DFT results

Q: What does r²SCAN give for Mg3MnO4 (I4/mmm) (remark: not the ground state)?
A: The largest spin moment on one atom is 4.337 μB.

Task: estimate the PBEsol result for the (11-20) surface of KMnSbI6 (P312) (3.8 Å film) (remark: doubtful: the result may have an error that comes from the set-up or the analysis).
Answer: largest spin moment on one atom 4.293 μB

Q: What does optPBE-vdW give for Cs$_{2}$InCrCl$_{6}$ (Fm-3m) (remark: not the ground state)?
A: The largest spin moment on one atom is 2.871 μB.

Task: estimate the r²SCAN result for Co$_{2}$V$_{2}$O$_{7}$ (C2/m).
Answer: largest spin moment on one atom 2.597 μB

Task: estimate the PBEsol result for a Sn-for-Cr substitution (SnCr) in KCrO$_{2}$ (C2/m) (1 in 8).
Answer: largest spin moment on one atom 2.746 μB

Task: estimate the SOGGA result for the (110) surface of NiTaO$_{4}$ (I4$_{1}$md) (7.0 Å film).
Answer: largest spin moment on one atom 0.776 μB

Q: What does r²SCAN give for Ba4CeMn3O12 (R-3m) (remark: not the ground state)?
A: The largest spin moment on one atom is 2.480 μB.

Q: What does HSEsol give for a thin film exposing the (11-20) face of LiCrSe$_{2}$ (about 7 Å thick ({110} on the underlying cubic axes), with Na for the outermost Li)?
A: The largest spin moment on one atom is 3.179 μB.

Task: estimate the PBEsol result for InNiO$_{3}$ (R3c).
Answer: largest spin moment on one atom 0.473 μB

Task: estimate the HSE06 result for a neutral native N interstitial (N$_\text{i}$) in Hf$_{5}$CrN$_{6}$ (P2/m) (24-atom cell) (remark: doubtful: the result may have an error that comes from the set-up or the analysis).
Answer: largest spin moment on one atom 2.154 μB

Task: estimate the PBEsol result for the (11-20) surface of TlMnVCl$_{6}$ (P312) (9.5 Å film).
Answer: largest spin moment on one atom 4.393 μB

Q: What does PBEsol give for MnBiS2Br (C2/m) (remark: not the ground state)?
A: The largest spin moment on one atom is 4.341 μB.

Task: estimate the HSE06+SOC result for the (0001) surface of AmCl3 (P63/m) (4.1 Å film).
Answer: largest spin moment on one atom 5.374 μB and largest orbital moment on one atom, in size 2.259 μB

Task: estimate the PBEsol result for the (110) surface of Zr$_{3}$Fe (P4/mmm) (9.0 Å film) (remark: doubtful).
Answer: largest spin moment on one atom 0.379 μB

Task: estimate the r2SCAN+rVV10 result for Ba$_{3}$Cr$_{2}$S$_{6}$ (R-3c) (remark: not the ground state).
Answer: largest spin moment on one atom 2.970 μB

Q: What does HSE12s give for Mn2Sn3O8 (C2/m)?
A: The largest spin moment on one atom is 4.405 μB.